Calculated properties

bare (0001)-oriented cobalt surface, ordered monolayer of the phosphonic acid C2H7O3P (R-PO(OH)2 → RPO3H* + ½ H2, R = ethyl), 3.17 molecules per nm², 1 per cell by rev-vdW-DF2 => number of adsorbate–surface bonds averaged over the molecules 2 per molecule, mean molecule–substrate oxygen–cobalt bond distance 2.01 Å
bare anatase TiO2(101), ordered monolayer of the carboxylic acid C3H6O2 (R-COOH → RCOO* + H*, R = ethyl, H* on a surface anion), 5.17 molecules per nm², 2 per cell by rev-vdW-DF2 (remark: protons moved, so the layer isn't quite the equation's product) => number of adsorbate–surface bonds averaged over the molecules 1 per molecule, mean molecule–substrate oxygen–titanium bond distance 2.05 Å
β-Si3N4(0001) with surface densities of 6.0 nm⁻² for OH and 6.0 nm⁻² for NH, ordered monolayer of the aminosilane C16H21NSi (O-H* + R-SiMe2(NMe2) → O-SiMe2R* + HNMe2, R = biphenyl-4-yl), 2 molecules per nm², 1 per cell by rev-vdW-DF2 => number of adsorbate–surface bonds averaged over the molecules 1 per molecule, Si(molecule)–O(surface) bond length 1.68 Å
bare (110)-oriented tantalum surface, ordered monolayer of the thiol C6H6S (R-SH → RS* + ½ H2, R = phenyl), 4.35 molecules per nm², 2 per cell by rev-vdW-DF2 => number of adsorbate–surface bonds averaged over the molecules 4 per molecule, mean molecule–substrate sulfur–tantalum bond distance 2.63 Å
bare α-Al2O3(0001) slab, ordered monolayer of the carboxylic acid C13H10O2 (R-COOH → RCOO* + H*, R = biphenyl-4-yl, H* on a surface anion), 2.56 molecules per nm², 1 per cell by rev-vdW-DF2 => number of adsorbate–surface bonds averaged over the molecules 2 per molecule, mean molecule–substrate oxygen–aluminum bond distance 1.88 Å
pristine m-HfO2(001), ordered monolayer of the phosphonic acid C2H7O3P (R-PO(OH)2 → RPO3H* + H*, R = ethyl, H* on a surface anion), 2.53 molecules per nm², 2 per cell by rev-vdW-DF2 (remark: protons moved, so the layer isn't quite the equation's product; includes a rearrangement of the surface) => number of adsorbate–surface bonds averaged over the molecules 4 per molecule, mean molecule–substrate oxygen–hafnium bond distance 2.25 Å
bare W(110), ordered monolayer of the carboxylic acid C7H6O2 (R-COOH → RCOO* + ½ H2, R = phenyl), 4.72 molecules per nm², 2 per cell by rev-vdW-DF2 => number of adsorbate–surface bonds averaged over the molecules 2 per molecule, mean molecule–substrate oxygen–tungsten bond distance 2.08 Å
bare (110)-oriented molybdenum surface, ordered monolayer of the thiol C6H6S (R-SH → RS* + ½ H2, R = phenyl), 3.58 molecules per nm², 1 per cell by rev-vdW-DF2 => number of adsorbate–surface bonds averaged over the molecules 3 per molecule, mean molecule–substrate sulfur–molybdenum bond distance 2.50 Å
clean Cu2O(111) surface, ordered monolayer of the phosphonic acid C6H2F5O3P (R-PO(OH)2 → RPO3H* + H*, R = pentafluorophenyl, H* on a surface anion), 3.23 molecules per nm², 2 per cell by rev-vdW-DF2 (remark: a non-stoichiometric surface may be more stable; includes a rearrangement of the surface) => number of adsorbate–surface bonds averaged over the molecules 1 per molecule, mean molecule–substrate oxygen–copper bond distance 1.85 Å
bare (0001)-oriented ruthenium surface, ordered monolayer of the thiol C12H10S (R-SH → RS* + ½ H2, R = biphenyl-4-yl), 4.54 molecules per nm², 2 per cell by rev-vdW-DF2 => number of adsorbate–surface bonds averaged over the molecules 3 per molecule, mean molecule–substrate sulfur–ruthenium bond distance 2.32 Å